We ran ωB97M-V//ωB97X-D3(BJ) on the gas-phase dissociation MoCpBr⁻ → MoCp⁻ + Br (remark: not checked against measurements) and found that its dissociation energy at 0 K is 4.67 eV.

We ran r2SCAN+rVV10 on the etch step CH3F(g) → CH3 (on 1 O) + F (on 1 Ti) (CH3F breaking its C-F bond) on bare TiO2 anatase (001) (surface area of 1.28 nm² per cell) (remark: the saddle covers only a later part of the step) and found that its ZPE correction to the activation energy from the adsorbed state is -0.07 eV and its zero-point energy correction to the transition-state energy, relative to the separated reactants is 0.00 eV.

We ran HSE06-D3//r2SCAN+rVV10 on NH3 adsorbed at the fluorinated (0001) face of α-Al2O3, 15.3 bridging F per square nanometre (molecularly adsorbed at 0.73 per nm²) (remark: not checked against measurements) and found that its E_ads (negative for stable adsorption) is -0.18 eV.

We ran r2SCAN on Ni on Hf's site in monoclinic HfO2 in P21/c (net spin 1 μB at charge +1 and 2 μB at charge 0) (remark: the same atoms are lower as another defect; the spin is unsure; a lower electronic state was found; the host also self-traps holes; such energies were too low in their lab check) and found that its vertical photoionisation energy for hole release from charge state +1 is 1.42 eV.

We ran PBEsol ΔSCF on r2SCAN+rVV10 geometries on an N atom (in a molecule with no bond to the surface; bonded to 2 C and Si; accepting an H bond from O) of intact adsorbed SiMe3(NMe2) on SiO2(101) (α-cristobalite, single SiOH: 4.9 nm⁻²) (0.61 nm⁻² coverage) (remark: its lab check passed, but had no case like this) and found that its N 1s core-level binding energy (CLBE, from the surface's pre-adsorption vacuum level, aligned to one measured peak) is 404.49 eV.

We ran r2SCAN + Landauer transport on Si substituting for Cu at the (211) twin boundary in θ-CuAl2 (boundary loaded with 1.36 solute atoms per nm²) (remark: this method missed its lab check on pure metals' clean boundaries; may include another fault beside the boundary; may not be converged) and found that its segregation-induced change in GB specific resistance is 0.043 fΩ m², its resistance-area product is 0.957 fΩ m², its average probability of electron reflection is 47.6 % and its areal Landauer conductance is 0.4981 ×10¹⁵ S/m².

When Y on Si's site in diamond cubic Si in Fd-3m (with the pure elements as reservoirs) is calculated with HSE06 (remark: not converged with the cell's size; a hybrid suits this metal reservoir poorly; not checked against measurements), the formation energy at the VBM for charge state +1 is 2.15 eV and the formation energy at the VBM for charge state 0 is 2.52 eV.

We ran scalar-relativistic r2SCAN on an isolated system of one neutral chromium atom and one neutral gallium atom (zero of energy at infinitely separated atoms, lowest electronic state obtained) (remark: not checked against measurements) and found that its E_int at R = 2 Å is 0.304 eV, its E_int at R = 2.2 Å is -0.516 eV and its E_int at R = 2.4 Å is -0.938 eV.

When an In atom (bonded to 5 O at 2.06 to 2.34 Å) in amorphous In2O3 (defect-free, quenched sample 4) is calculated with r2SCAN (remark: such values missed their lab check, which had only other elements; a learned potential made the glass), the ¹¹⁵In quadrupolar coupling constant C_Q is -194 MHz and the electric field gradient asymmetry parameter is 0.56.

We ran rev-vdW-DF2//r2SCAN+rVV10 on the reaction O-H* + SiMe3(NMe2) → O-SiMe3* + HNMe2 (first ligand exchange) on hydroxylated MgO(111) at a bridging OH density of 13.1 nm⁻² (A = 0.91 nm² per surface cell) (remark: not checked against measurements) and found that its E_ads before reaction (negative = bound) is -0.51 eV.

We ran RPBE ΔSCF on r2SCAN+rVV10 geometries on an O atom (bonded to O, and to 2 Ru of the surface) of intact adsorbed O2 on Ru(0001)-(2×2) with 0.25 ML of O in hcp sites (0.99 nm⁻² coverage) (remark: not checked against measurements; at best metastable, as a reacted form is lower) and found that its O 1s binding energy shift relative to O bonded to 2 H in gas-phase H2O, with the work function of the adsorbate-free surface added is -3.64 eV.

When Cl⁻ binding to [CoCl(H2O)5]⁺ in water (giving [CoCl2(H2O)4] + H2O) is calculated with LC-ωPBE-D3(BJ)/SMD//B3LYP-D4 with no outer waters (remark: the same calculation in ωB97M-V/SMD missed its lab check; the method's mean absolute error on like measurements is 8.8 log units), the log₁₀ K_bind (25 °C) is 6.9.

When dicarbonyl(methylcyclopentadienyl)(nitrosyl)molybdenum adsorbed on a full inhibitor layer of butanethiol (bound by BuSH → C4H9S* + ½ H2; 5.9 per nm²), less one molecule per cell, on bare Mo(110) surface (10 Pa gas pressure, 1.54 nm² cell) is calculated with transition-state theory on optB88-vdW//r2SCAN+rVV10 (remark: not checked against measurements; it binds more strongly between the inhibitors; with estimated vibrations), the log10(θ) at adsorption-desorption equilibrium for the intact molecule, 250 °C, reactions ignored is -9.2.

We ran LAK on r2SCAN geometries on a Zn atom (bonded to 4 O; 3.88 Å from the defect) at an O vacancy (charge 0; the missing O was bonded to 1 In and 3 Zn; nearest metals Zn at 1.6 Å, Zn at 1.7 Å, In at 2.2 Å, Zn at 2.6 Å and Zn at 3.1 Å) in a-In-Zn-O (cation ratio In:Zn = 1:5) (remark: such values missed their lab check; a learned potential made the glass; the sign means little, as η is near 1) and found that its ⁶⁷Zn C_Q is 15.6 MHz.

We ran r2SCAN-D4//ωB97X-D3(BJ) on the gas-phase dissociative ionization e⁻ + InMe3(CO) → InMe3 + CO⁺ + 2 e⁻ (remark: not checked against measurements) and found that its thermodynamic energy threshold E_thr at 0 K is 14.03 eV.

When a Ga atom (bonded to 4 O; 2.20 Å from the defect) at interstitial H (charge +1; as a hydroxyl; nearest metals Ga at 2.2 Å, Ga at 2.3 Å, Ga at 2.6 Å, Ga at 2.8 Å and Ga at 3.4 Å) in a-Ga-Zn-O (cation ratio Ga:Zn = 2:1) is calculated with r2SCAN (remark: not checked against measurements; a learned potential made the glass; without the cell's charged background, about 0.2 eV higher per unit of positive charge; with the core hole its sign may differ), the ΔEB(Ga 1s, initial state) with respect to the pristine-film Ga average is -0.18 eV and the defect-induced initial-state shift in the Ga 1s binding energy of the same atom is 0.34 eV.

We ran r2SCAN on an O atom (bonded to 2 In and 1 Ga; 2.93 Å from the defect) at an O vacancy (charge 0; the missing O was bonded to 1 In, 1 Ga and 1 Zn; nearest metals Zn at 1.4 Å, Ga at 1.7 Å, In at 1.9 Å, Zn at 2.8 Å and Zn at 3.4 Å) in amorphous InGaZnO4 of low density (5.53 g/cm³) (remark: such values missed their lab check; a learned potential made the glass) and found that its C_Q(¹⁷O) is 5.73 MHz and its electric field gradient asymmetry parameter is 0.71.

When AlH(CH3)Br on Al-terminated γ-TiAl(110) is calculated with RPBE//rev-vdW-DF2 (remark: the same calculation in rev-vdW-DF2 missed its lab check on binding energies; some starts fell apart, so it may be short-lived), the adsorption Gibbs free energy ΔG_ads(T, p) at T = 200 °C and p = 10 Pa, harmonic approximation is 0.15 eV, the adsorption Gibbs free energy ΔG_ads(T, p) at T = 300 °C and p = 10 Pa, harmonic approximation is 0.42 eV and the adsorption Gibbs free energy ΔG_ads(T, p) at T = 400 °C and p = 10 Pa, harmonic approximation is 0.69 eV.

When the gas-phase dissociative ionization e⁻ + SnMe3(SMe) → SnMe2(SMe)⁺ + CH3 + 2 e⁻ is calculated with r2SCAN-D4//ωB97X-D3(BJ) (remark: not checked against measurements), the thermodynamic energy threshold E_thr at 0 K is 8.95 eV.

When bis(cyclopentadienyl)dihydridomolybdenum adsorbed on a full inhibitor layer of acetylacetone (enol) (bound by Hacac + NH2* → C5H7O2* + NH3; 3.4 per nm²), less one molecule per cell, on amorphous Si3N4 with 4.3 NH2 and 4.3 NH per nm² (1.16 nm² cell, gas at 10 Pa) is calculated with transition-state theory on rev-vdW-DF2//r2SCAN+rVV10 (remark: not checked against measurements; one patch of a glass that a learned potential made; the slab has a lower form; with estimated vibrations), the log10(θ) at adsorption-desorption equilibrium for the intact molecule, 250 °C, reactions ignored is -7.5.

We ran PBE0-D3(BJ) on the gas-phase reaction SiBr3N(CH3)2 → CH3NCH2 + SiHBr3 (remark: not checked against measurements) and found that its enthalpy change for the reaction at 298 K is 174.4 kJ mol⁻¹ and its entropy change on reaction at a temperature of 298 K and a pressure of 1 bar is 164 J/(mol K).

We ran PBEsol (partly with r2SCAN force constants) + T-matrix and Boltzmann transport on the point defect Li_{i} in AlN (defects of charge +1 at 1×10²⁰ cm⁻³, no scattering by free electrons or holes, mean over crystal directions) (remark: the same calculation in r2SCAN missed its lab check on dopants that give free carriers; the defect's scattering is probably a little low) and found that its relative reduction in κph (300 K) is 31 % and its additional thermal resistivity at 300 K is 1.4 m K/kW.

We ran r2SCAN on polar Pca2₁ HfO2 containing Sr on 3.12% of cation sites together with compensating O-site vacancies on 1.56% of O sites ((111) film, -1% biaxial strain, Hf31SrO63 SQS cell, homogeneous polarization switching via Pbcm with O crossing the cation planes) (remark: not checked against measurements) and found that its activation barrier for ferroelectric switching is 167.9 meV per formula unit, its energy of the switched state relative to the initial state, with the dopant sites unchanged is -0.5 meV per formula unit and its spontaneous polarisation along c, taken as half the switched charge is 66.0 μC/cm2.

When Lu-doped wurtzite GaN with Lu on 16.7% of cation sites ((0001)-oriented film at 0% biaxial strain, single Ga40Lu8N48 special quasirandom structure) is calculated with r2SCAN+rVV10, the mean Born effective charge of gallium at right angles to the c axis is 2.67 e, the mean Z*zz of Ga (z ∥ c) is 2.78 e, the mean Born effective charge of lutetium at right angles to the c axis is 2.84 e, the mean Z*zz of Lu (z ∥ c) is 3.19 e, the mean Born effective charge of nitrogen at right angles to the c axis is -2.70 e and the mean Z*zz of N (z ∥ c) is -2.85 e.

When substitutional Ni solute on the Pt site at a coherent (111) twin boundary in Pt in Fm-3m is calculated with r2SCAN, the local magnetic moment on Ni in the site adjacent to the fault plane is 1.23 μ_B and the magnetic moment of Ni far from the fault is 1.24 μ_B.

When the gas-phase reaction Si(CH3)3(N(CH3)2) + cyclo[OSiH2OSiH2] → Si(CH3)3(OSiH2OSiH2N(CH3)2) (second reactant: a molecular model of a siloxane ring of two Si; surface modeled: silica) is calculated with PW6B95-D3(BJ)//ωB97X-D3(BJ) (remark: not checked against measurements), the enthalpy of activation at 298 K (singlet pathway, from separated reactants) is 2.0 kJ mol⁻¹.

When the elementary step *MoOBr4 → *MoOBr3 + *Br on tetragonal-phase MoSi2(110) with mixed Mo/Si termination is calculated with r2SCAN+rVV10//rev-vdW-DF2 (remark: this method puts whole depositions too far uphill), the reaction energy E_rxn, non-interacting separate adsorbates is -0.71 eV.

When the reaction CH3NCH2* → CH2NCH2* + H* on Si-terminated PtSi(011) (axes b < a < c) is calculated with harmonic transition-state theory on optB88-vdW//rev-vdW-DF2 (remark: the same calculation in rev-vdW-DF2 missed its lab check on barriers; the barrier may be too low, as DFT didn't follow the whole path), the log10 k_fwd (s⁻¹) at 200 °C is 0.5, the log10 k_fwd (s⁻¹) at 300 °C is 2.5, the log10 k_fwd (s⁻¹) at 400 °C is 3.9, the 300 °C reverse rate constant per site at unit coverages, log10(k/s⁻¹) is 5.3 and the log10 of the reaction probability per incident gas molecule at 300 °C is 0.0.

We ran transition-state theory on rev-vdW-DF2//r2SCAN+rVV10 on the reaction Ge (second layer) + Si (top layer) → Ge (top layer) + Si (second layer) (direct exchange between the top two layers; the two bonded atoms swap places directly, with no adatom or vacancy to help) on H-passivated Si(001)-(2×1) (A = 2.36 nm² per surface cell) (remark: not checked against measurements; a bare dimer is flat rather than buckled in some state; a higher saddle may lie on the way) and found that its log₁₀ of the first-order rate constant for barrier crossing at 400 °C, in s⁻¹ is -10.8, its log₁₀ of the first-order rate constant for barrier crossing at 600 °C, in s⁻¹ is -5.0, its log₁₀ of the first-order rate constant for barrier crossing at 800 °C, in s⁻¹ is -1.3 and its log₁₀ of the first-order rate constant for barrier crossing at 1000 °C, in s⁻¹ is 1.2.

We ran r2SCAN on an O atom (bonded to 4 In; 3.38 Å from the defect) at an O vacancy holding two H (charge +2; as one H on metal and a hydroxyl; the missing O was bonded to 3 In and 1 Zn; nearest metals Zn at 1.9 Å, In at 2.2 Å, In at 2.2 Å, In at 2.7 Å and Zn at 3.3 Å) in amorphous In-Zn oxide (In:Zn = 1:1) (remark: such values missed their lab check; a learned potential made the glass; the structure isn't a minimum in HSE06) and found that its C_Q(¹⁷O) is -0.82 MHz and its electric field gradient asymmetry parameter is 0.49.

We ran LC-ωPBE-D3(BJ)/SMD//B3LYP-D4 on the Si-O bond-breaking step in wet etching of low-k SiCOH (modeled by the Si(OSiH3)(CH3)2-OSiH3 cluster) by HF in water (explicit solvation by 3 further H2O, 1 mol dm⁻³ etchant, by an associative mechanism) (remark: this method missed its lab check) and found that its effective activation Gibbs energy at 25 °C (maximum rise above the lowest preceding minimum, reactants included) is 90.5 kJ mol⁻¹ and its log10 of the per-bond transition state theory rate in s⁻¹ at 25 °C in 1 M etchant is -3.1.

We ran scalar-relativistic r2SCAN on an isolated system of one neutral phosphorus atom and one neutral krypton atom (lowest of the calculated electronic states) and found that its energy of the second-lowest electron configuration found relative to the lowest at r = 0.7 Å is 0.09 eV, its energy of the second-lowest electron configuration found relative to the lowest at r = 0.8 Å is 0.91 eV, its energy of the second-lowest electron configuration found relative to the lowest at r = 0.9 Å is 0.05 eV, its energy of the second-lowest electron configuration found relative to the lowest at r = 2.2 Å is 0.61 eV, its energy of the second-lowest electron configuration found relative to the lowest at r = 2.4 Å is 0.23 eV and its energy of the second-lowest electron configuration found relative to the lowest at r = 2.6 Å is 0.85 eV.